r²SCAN + spin-orbit coupling predicts that negative charge carriers (e⁻) in Ba(ClO3)2·H2O (C2/c) has a Seebeck coefficient at 600 K (doping 1e+18 per cm³) of -771 μV/K, a Seebeck coefficient at 600 K (doping 1e+19 per cm³) of -572 μV/K, a Seebeck coefficient at 600 K (doping 1e+20 per cm³) of -374 μV/K and a Seebeck coefficient at 600 K (doping 1e+21 per cm³) of -178 μV/K.

HSE06 + spin-orbit coupling gives holes in Mg2SeS (P-4m2) a Seebeck coefficient at 600 K (doping 1e+18 per cm³) of 758 μV/K, a Seebeck coefficient at 600 K (doping 1e+19 per cm³) of 560 μV/K, a Seebeck coefficient at 600 K (doping 1e+20 per cm³) of 367 μV/K and a Seebeck coefficient at 600 K (doping 1e+21 per cm³) of 191 μV/K.

HSE06 + spin-orbit coupling predicts that hole transport in Pt3Sb (I4/mmm) has a Seebeck coefficient at 600 K (doping 1e+18 per cm³) of -7 μV/K, a Seebeck coefficient at 600 K (doping 1e+19 per cm³) of -6 μV/K, a Seebeck coefficient at 600 K (doping 1e+20 per cm³) of -6 μV/K and a Seebeck coefficient at 600 K (doping 1e+21 per cm³) of 3 μV/K.

r²SCAN + spin-orbit coupling gives hole transport in CaAg2S2 (P-3m1) a Seebeck coefficient at 600 K (doping 1e+18 per cm³) of 716 μV/K, a Seebeck coefficient at 600 K (doping 1e+19 per cm³) of 518 μV/K, a Seebeck coefficient at 600 K (doping 1e+20 per cm³) of 322 μV/K and a Seebeck coefficient at 600 K (doping 1e+21 per cm³) of 144 μV/K.

HSE06 + spin-orbit coupling gives hole transport in RbC4N5 (P21/c) (remark: The holes are so heavy that they may hop rather than move in bands, which the calculation assumes) a Seebeck coefficient at 600 K (doping 1e+18 per cm³) of 776 μV/K, a Seebeck coefficient at 600 K (doping 1e+19 per cm³) of 578 μV/K, a Seebeck coefficient at 600 K (doping 1e+20 per cm³) of 379 μV/K and a Seebeck coefficient at 600 K (doping 1e+21 per cm³) of 178 μV/K.

HSE06 + spin-orbit coupling gives hole transport in SrLaAuTe2Se (Cmcm) a Seebeck coefficient at 600 K (doping 1e+18 per cm³) of 540 μV/K, a Seebeck coefficient at 600 K (doping 1e+19 per cm³) of 347 μV/K, a Seebeck coefficient at 600 K (doping 1e+20 per cm³) of 179 μV/K and a Seebeck coefficient at 600 K (doping 1e+21 per cm³) of 60 μV/K.

HSE06 + spin-orbit coupling gives hole transport in Ba2RhTeO6 (R-3m) a Seebeck coefficient at 600 K (doping 1e+18 per cm³) of 519 μV/K, a Seebeck coefficient at 600 K (doping 1e+19 per cm³) of 322 μV/K, a Seebeck coefficient at 600 K (doping 1e+20 per cm³) of 132 μV/K and a Seebeck coefficient at 600 K (doping 1e+21 per cm³) of 63 μV/K.

HSE06 + spin-orbit coupling predicts that electrons in PbSO3 (P21/m) has a Seebeck coefficient at 600 K (doping 1e+18 per cm³) of -683 μV/K, a Seebeck coefficient at 600 K (doping 1e+19 per cm³) of -485 μV/K, a Seebeck coefficient at 600 K (doping 1e+20 per cm³) of -294 μV/K and a Seebeck coefficient at 600 K (doping 1e+21 per cm³) of -137 μV/K.